First-principles data

Compound, Space group, Functional, Result, experiment
Nb3Al3C, Fd-3m, r2SCAN meta-GGA, ρ 6.02 g cm⁻³; energy above the convex hull of competing phases 34 meV atom⁻¹; cohesive energy (E_coh) 5.89 eV atom⁻¹; electronic DOS g(E_F) 0.39 per eV per atom, -
spinel In5AgS8, -, r2SCAN+rVV10, ρ 4.90 g cm⁻³; energy above the convex hull of competing phases -21 meV atom⁻¹; cohesive energy (E_coh) 3.64 eV atom⁻¹, "In5AgS8 (spinel, Fd-3m): density 4.85 g/cm³ (directly measured, not X-ray)"
La8Ge5Te, "I-4, No. 82", r2SCAN meta-GGA, ρ 6.33 g cm⁻³; energy above the convex hull of competing phases 20 meV atom⁻¹; cohesive energy (E_coh) 4.86 eV atom⁻¹; electronic DOS g(E_F) 0.78 per eV per atom, -
MoN (molybdenum mononitride), "P63/mmc, No. 194", r2SCAN meta-GGA, ρ 9.14 g cm⁻³; energy above the convex hull of competing phases 46 meV atom⁻¹; cohesive energy (E_coh) 5.70 eV atom⁻¹; electronic DOS g(E_F) 0.34 per eV per atom, MoN (phase not stated): density 9180 kg/m³
monoclinic CuF2, P21/c, r2SCAN+U, ρ 4.92 g cm⁻³; energy above the convex hull of competing phases -239 meV atom⁻¹, density 4.85 g/cm³
CuRbO2, "Cmcm, No. 63", r2SCAN+U+rVV10, ρ 3.98 g cm⁻³; energy above the convex hull of competing phases -13 meV atom⁻¹, -
ordered HgSe0.75S0.25, "R3m, No. 160", r2SCAN meta-GGA, ρ 7.76 g cm⁻³; energy above the convex hull of competing phases 17 meV atom⁻¹; cohesive energy (E_coh) 1.79 eV atom⁻¹; electronic DOS g(E_F) 0.01 per eV per atom, -
AlMgCa, "Cmcm, No. 63", r2SCAN meta-GGA, ρ 2.08 g cm⁻³; energy above the convex hull of competing phases 33 meV atom⁻¹; cohesive energy (E_coh) 2.68 eV atom⁻¹; electronic DOS g(E_F) 0.53 per eV per atom, -
AgYSi, "P-62m, No. 189", r2SCAN meta-GGA, ρ 6.23 g cm⁻³; energy above the convex hull of competing phases -41 meV atom⁻¹; cohesive energy (E_coh) 4.53 eV atom⁻¹; electronic DOS g(E_F) 0.13 per eV per atom, -
Ba3Fe3TaSi2O14, P321, r2SCAN meta-GGA, ρ 5.17 g cm⁻³; energy above the convex hull of competing phases 0 meV atom⁻¹; cohesive energy (E_coh) 6.09 eV atom⁻¹, -
Pd12Zr3Mg, "P4/mmm, No. 123", r2SCAN meta-GGA, ρ 10.33 g cm⁻³; energy above the convex hull of competing phases -5 meV atom⁻¹; cohesive energy (E_coh) 5.02 eV atom⁻¹; electronic DOS g(E_F) 0.27 per eV per atom, -
Mg3(BO3)2, Pnnm, r2SCAN meta-GGA, ρ 3.10 g cm⁻³; energy above the convex hull of competing phases -11 meV atom⁻¹; cohesive energy (E_coh) 6.03 eV atom⁻¹, "density 3.04 g/cm³ (kotoite, given as specific gravity)"
chalcopyrite CuInS2, I-42d, r2SCAN+rVV10, ρ 4.81 g cm⁻³; energy above the convex hull of competing phases -34 meV atom⁻¹; cohesive energy (E_coh) 3.85 eV atom⁻¹, density 4.75 g/cm³ (chalcopyrite)
ZnScGaO4, P4122, r2SCAN+rVV10, ρ 5.27 g cm⁻³; energy above the convex hull of competing phases 43 meV atom⁻¹; cohesive energy (E_coh) 5.53 eV atom⁻¹, -
NiBaN, "Pnma, No. 62", r2SCAN meta-GGA, ρ 5.86 g cm⁻³; energy above the convex hull of competing phases -46 meV atom⁻¹; cohesive energy (E_coh) 4.42 eV atom⁻¹; electronic DOS g(E_F) 0.12 per eV per atom, -
Sn3Ag4Se8, "R-3m, No. 166", r2SCAN+rVV10, ρ 6.41 g cm⁻³; energy above the convex hull of competing phases 27 meV atom⁻¹; cohesive energy (E_coh) 3.27 eV atom⁻¹; electronic DOS g(E_F) 0.21 per eV per atom, -